At the SevenNet-0 (machine-learned potential) level, BiNbO4 (P2/c) shows a softest optical mode frequency at q = 0 (negative if unstable) of 47.32 cm^-1.
At the rVV10 level, triclinic C16H4Br4N4 (P-1, no. 2) shows a softest optical mode frequency at q = 0 (negative if unstable) of 48.21 cm^-1.
According to DFT-PBEsol, monoclinic La2Zn2Cu (C2/m, no. 12) has a softest optical mode frequency at q = 0 (negative if unstable) of 38.56 cm^-1.
According to PET-OMat-S (machine-learned potential), tetragonal CoNi12Au3 (P4/mmm, no. 123) has a softest optical mode frequency at q = 0 (negative if unstable) of 62.22 cm^-1.